Simulation summary

According to PBEsol on r²SCAN+rVV10 geometries, a free-standing (001) film of 6 cation layers cut from α-PbO2-type (Pbcn) TiO2 (indexed on a 4.5 × 5.5 × 4.9 Å cell, 2×1 cell, with 2 HF taken up on each face per 50 Å² cell) (remark: not checked against measurements; these methods wrongly put other TiO2 phases below rutile) has a 0 K formation energy E_f relative to bulk rutile (P42/mnm) and HF(g) of 0.2 meV per cation and a total energy of the uncleaved crystal relative to that of bulk rutile (space group P42/mnm) of -23.0 meV per cation.